Simulation summary

According to r2SCAN, V2B (Fddd, #70) has an electric field gradient V_zz at B of 1.26 ×10²¹ V/m², an EFG asymmetry parameter η at the B site of 0.04, an abs(C_Q) for B of 1.24 MHz and a frequency of the uppermost B NQR line of 0.619 MHz.
According to r2SCAN+U, Ag2NiTeO6 (P-1, #2) has an electric field gradient V_zz at Ni of -6.19 ×10²¹ V/m², an EFG asymmetry parameter η at the Ni site of 0.49, an abs(C_Q) for Ni of 24.3 MHz, a frequency of the uppermost Ni NQR line of 12.6 MHz, an electric field gradient V_zz at Te of 3.50 ×10²¹ V/m² and an EFG asymmetry parameter η at the Te site of 0.49.
At the r2SCAN level, CaAg4Sn12 (Im-3, #204) shows an electric field gradient V_zz at Ca of 0.00 ×10²¹ V/m², an electric field gradient V_zz at Ag of 3.37 ×10²¹ V/m², an EFG asymmetry parameter η at the Ag site of 0.00, an electric field gradient V_zz at Sn of -5.93 ×10²¹ V/m² and an EFG asymmetry parameter η at the Sn site of 0.69.
According to r2SCAN+rVV10, NaBaScBr6 (P-31c, #163) has an electric field gradient V_zz at Na of 0.136 ×10²¹ V/m², an EFG asymmetry parameter η at the Na site of 0.00, an abs(C_Q) for Na of 0.342 MHz, a frequency of the uppermost Na NQR line of 0.171 MHz, an electric field gradient V_zz at Ba of 0.155 ×10²¹ V/m² and an EFG asymmetry parameter η at the Ba site of 0.00.
According to r2SCAN, Sr2ScNi3As4 (P-4m2) has an electric field gradient V_zz at Sr of 0.94 ×10²¹ V/m², an EFG asymmetry parameter η at the Sr site of 0.15, an abs(C_Q) for Sr of 6.95 MHz, a frequency of the uppermost Sr NQR line of 1.16 MHz, an electric field gradient V_zz at Sc of 1.11 ×10²¹ V/m² and an EFG asymmetry parameter η at the Sc site of 0.00.
At the r2SCAN level, Y2Pt6Si (C2/m, #12) shows an electric field gradient V_zz at Y of 2.62 ×10²¹ V/m², an EFG asymmetry parameter η at the Y site of 0.05, an electric field gradient V_zz at Si of -3.40 ×10²¹ V/m² and an EFG asymmetry parameter η at the Si site of 0.20.
At the r2SCAN level, Ag8Ga2Al (C2/m) shows an electric field gradient V_zz at Ga of -2.15 ×10²¹ V/m², an EFG asymmetry parameter η at the Ga site of 0.43, an abs(C_Q) for Ga of 8.90 MHz, a frequency of the uppermost Ga NQR line of 4.59 MHz, an electric field gradient V_zz at Al of -0.21 ×10²¹ V/m² and an EFG asymmetry parameter η at the Al site of 0.78.
At the r2SCAN level, Li8TiO6 (P63cm, #185) shows an electric field gradient V_zz at Ti of 3.33 ×10²¹ V/m², an EFG asymmetry parameter η at the Ti site of 0.00, an abs(C_Q) for Ti of 19.9 MHz and a frequency of the uppermost Ti NQR line of 4.26 MHz.